1. zinc-blende aluminum phosphide (F4̄3m), Al-site In, 1 in 16: DFT-PBEsol substitution energy 0.81 eV